DFT results

r²SCAN+rVV10 predicts that Ba2Sr4Sb3F2 (space group I4/mmm) has a volume of 31.7 Å³/atom.
r²SCAN predicts that Sr2In3Al (space group P3m1) has a volume of 28.7 Å³/atom.
r²SCAN predicts that RhPt (space group P4/mmm) has a volume of 14.5 Å³/atom.
r²SCAN predicts that La5Cu6 (space group Cmmm) has a volume of 23.9 Å³/atom.
r²SCAN predicts that La3Co2(CN)2N (space group I4/mmm) has a volume of 13.4 Å³/atom.
r²SCAN predicts that LiNbCoAl (space group F-43m) has a volume of 12.9 Å³/atom.
r²SCAN predicts that Y2CoZn2 (space group C2/m) has a volume of 20.3 Å³/atom.
r²SCAN predicts that Ca2ScPt7Si3 (space group I-4m2) has a volume of 17.4 Å³/atom.
r²SCAN gives LiAlOS (space group Pmc2_1) a volume of 15.1 Å³/atom.
r²SCAN+rVV10 gives SbNSe (space group P21/c) a volume of 33.2 Å³/atom.
r²SCAN gives SrPd2Au10 (space group Fmmm) a volume of 18.9 Å³/atom.
r²SCAN predicts that Hf3Mn8Al (space group P3m1) has a volume of 15.2 Å³/atom.
r²SCAN gives LaPrNd2O4Se3 (space group Amm2) a volume of 20.5 Å³/atom.
r²SCAN+rVV10 gives Ba2SiAsP (space group Pmmn) a volume of 29.6 Å³/atom.
r²SCAN gives Mg3Pd2As2 (space group Pbcm) a volume of 17.6 Å³/atom.
r²SCAN gives CoNiPd2As2 (space group Ibam) a volume of 13.9 Å³/atom.
r²SCAN predicts that Y2NiIr4P3 (space group P-4m2) has a volume of 15.9 Å³/atom.
r²SCAN+U predicts that NpPuO5 (space group C2/c) has a volume of 16.1 Å³/atom.
r²SCAN predicts that Ra(XeF2)5(AsF6)2 (space group Fmmm) has a volume of 19.0 Å³/atom.
r²SCAN gives CaLaNiRh (space group Amm2) a volume of 22.7 Å³/atom.
r²SCAN+rVV10 predicts that Ca4Bi2Sb (space group I-42d) has a volume of 31.0 Å³/atom.
r²SCAN+rVV10 gives PaIBr (space group C2/m) a volume of 31.1 Å³/atom.
r²SCAN predicts that Ag4Au8Si (space group Pmm2) has a volume of 18.2 Å³/atom.
r²SCAN gives Hf2Fe3Ru (space group P6_3/mmc) a volume of 14.9 Å³/atom.